DFT results

Sc6CoNiIn4 (space group I4/mmm)
functional: mBEEF
remark: doubtful: it includes the strain energy of another functional's geometry
enthalpy of mixing ΔH_mix from the P4/mmm end members Sc₃CoIn₂ and Sc₃NiIn₂: 6.642 meV atom⁻¹